Calculated properties

Formula & Space group & Case & Theory & Remark & Result \\
\hline
VP$_2$ (vanadium diphosphide) & C2/m, No. 12 & He in an interstitial position (He$_{i}$) & r²SCAN & in a cell of 18 atoms & He binding energy (one added atom) -3.15 eV; volume change on inserting one He atom 7.1 Å3 \\
Zr$_3$O & R$\bar{3}$c, No. 167 & - & r²SCAN & - & surface energy of the most stable facet and termination 1.79 J/m^2 \\
Pt5Ge2 & P4/mmm & - & r²SCAN & - & heat of formation -0.31 eV atom⁻¹ \\
Hf$_3$Te & I$\bar{4}$, No. 82 & - & r²SCAN & - & magnetization M 0.00 μ_B/atom \\
Gd$_3$ScO$_6$ & Ia$\bar{3}$, No. 206 & - & r²SCAN & - & highest magnetic moment on any atom 6.85 μB; magnetisation μ$_{0M}$ 0.00 T; energy gain of the FM state over the most stable alternative spin configuration -5 meV per magnetic atom \\
HfCo$_2$Al$_5$ & I4/mmm, No. 139 & - & r²SCAN & - & bulk modulus B 137 GPa \\
SrPt4As6 & C2/c & (101) surface & r²SCAN & may be polar & specific surface energy 1.28 J/m^2 \\
Sc$_2$Ir$_{12}$Ge$_7$ & P$\bar{6}$, No. 174 & - & r²SCAN & with most of the surface rearranged & particle elongation (Gibbs–Wulff construction) 1; flatness of the equilibrium crystal shape 1.061; ⟨γ⟩_Wulff 1.72 J/m^2; formation energy at a particle size of 5 nm -0.225 eV atom⁻¹; sphericity (Wulff construction) 0.94 \\
Ge3Te4 & R-3m & (01-15) surface & r²SCAN & - & workfunction 4.57 eV \\
Ti$_3$GeO$_8$ & Cmmm, No. 65 & neutral O vacancy (V$_{O}$), oxygen-rich environment & r²SCAN & - & energy of formation 4.74 eV \\
Sr16Zn7SnP16 & P1 & - & HSEsol & - & atomic volume 25.4 Å3/atom \\
BaMnO4 & Pnma & - & r²SCAN+rVV10 & - & bulk modulus B 62 GPa \\
ZrWO$_4$ & I4$_1$/amd, No. 141 & - & r²SCAN+rVV10 & - & atomic volume 10.4 Å3/atom \\
ilmenite-type CuVO3 & R-3 & Lu on V's site & r²SCAN, against HSE06's band edges & - & deepest defect level measured from the nearest band edge 0.27 eV \\
Ta$_5$Te$_2$ & I4/mmm, No. 139 & spin polarisation off & r²SCAN+rVV10 & - & atomic volume 21.2 Å3/atom \\
FeAl$_2$O$_4$ (iron(II) aluminate) & I4$_1$/amd, No. 141 & - & r²SCAN+U & - & highest magnetic moment on any atom 3.31 μB; magnetisation μ$_{0M}$ 0.00 T; energy gain of the FM state over the most stable alternative spin configuration -15 meV per magnetic atom \\